Within GGA-PBEsol, LuNi3Si2 [P6/mmm] (+1% biaxial strain in the (0001) plane) is found to have a density of states within about 0.2 eV of the Fermi level of 0.653 states/eV per atom, an energy relative to the unstrained cell of 2.124 meV/atom and a mean in-plane stress, positive in tension of 2.940 GPa.
Within HSE, NbCo4Pt [F-43m, cubic] (+3% (001) biaxial strain, out-of-plane dimension fixed) is found to have a density of states within about 0.2 eV of the Fermi level of 0.376 states/eV per atom, a spin polarisation near the Fermi level of -61.19 % and a largest spin moment on one atom of 2.139 μB.